With r²SCAN, we obtain for monolayer AlGaSe₂Te in the α-In₂Se₃ structure (bottom to top: Se-Al-Te-Ga-Se) (the polar form is the one with its fourfold metal below, in a form with sixfold metals and the middle anion centred (AbCaB), on its own relaxed lattice) (remark: not checked against measurements; the gap closes away from the polar form, so it's sensitive to the k-mesh; the polar form is unstable) an energy relative to the polar form of -50.56 meV per 5-atom cell. With DFT-LDA, we obtain for a 2D Ga₂Se₃ monolayer of the α-In₂Se₃ structure type (at -2% biaxial strain, in a form with sixfold metals and the middle anion off-centre, on the polar form's lattice) (remark: not checked against measurements; the gap closes away from the polar form, so it's sensitive to the k-mesh) an energy relative to the polar form of 80.60 meV per 5-atom cell. Calculations on a monolayer of Al₂SSe₂ adopting the α-In₂Se₃ structure, layer sequence Se–Al–S–Al–Se from top to bottom (in a form that is polar, but stacked as AbBaC, on the polar form's lattice) with DFT-LDA (remark: not checked against measurements) yield an energy relative to the polar form of 9.71 meV per 5-atom cell. Calculations on monolayer GaInSe₂Te in the α-In₂Se₃ structure (bottom to top: Se-Ga-Te-In-Se) (the polar form is the one with its fourfold metal below, in a form with sixfold metals and the middle anion centred (AbCaB), on its own relaxed lattice) with GGA-PBEsol (remark: not checked against measurements; rough, as the gap is nearly or fully closed; the gap closes away from the polar form, so it's sensitive to the k-mesh) yield an energy relative to the polar form of 73.77 meV per 5-atom cell. With GGA-PBEsol, we obtain for a monolayer of In₂Se₂Te adopting the α-In₂Se₃ structure, layer sequence Se–In–Te–In–Se from top to bottom (in a form with sixfold metals and the middle anion off-centre, on its own relaxed lattice) (remark: not checked against measurements; rough, as the gap is nearly or fully closed; the gap closes away from the polar form, so it's sensitive to the k-mesh) an energy relative to the polar form of -96.36 meV per 5-atom cell. Calculations on an α-In2Se3-type monolayer of Ga2S3 (at -4% biaxial strain, in a form with sixfold metals and the middle anion off-centre, on the polar form's lattice) with r²SCAN+rVV10 (remark: not checked against measurements) yield an energy relative to the polar form of 111.34 meV per 5-atom cell. With HSE06 on r²SCAN+rVV10 geometries, we obtain for monolayer AlInSeTe₂ in the α-In₂Se₃ structure (bottom to top: Te-Al-Se-In-Te) (the polar form is the one with its fourfold metal below, in a form with sixfold metals and the middle anion centred (AbCaB), on the polar form's lattice) (remark: not checked against measurements) an energy relative to the polar form of 709.18 meV per 5-atom cell. Calculations on monolayer GaInSSe₂ in the α-In₂Se₃ structure (bottom to top: Se-Ga-S-In-Se) (the polar form is the one with its fourfold metal below, in the reversed form with its fourfold metal above, on the polar form's lattice) with r²SCAN (remark: not checked against measurements) yield an energy relative to the polar form of 606.30 meV per 5-atom cell and a ΔV (vacuum above minus vacuum below) of 1.209 V. Calculations on an α-In2Se3-type monolayer of In2Te3 (in a form with both metals fourfold, on its own relaxed lattice) with r²SCAN (remark: not checked against measurements) yield an energy relative to the polar form of 78.53 meV per 5-atom cell. With r²SCAN+rVV10, we obtain for an α-In2Se3-type monolayer of Al2S2Se (S-Al-S-Al-Se from the bottom) (the polar form is the one with its fourfold metal below, in a form with the polarity reversed, on its own relaxed lattice) (remark: not checked against measurements) an energy relative to the polar form of 58.60 meV per 5-atom cell. With r²SCAN+rVV10, we obtain for a 2D In₂O₃ monolayer of the α-In₂Se₃ structure type (in a form with sixfold metals and the middle anion centred (AbCaB), on the polar form's lattice) (remark: not checked against measurements; the polar form has no barrier to reversal) an energy relative to the polar form of -364.65 meV per 5-atom cell.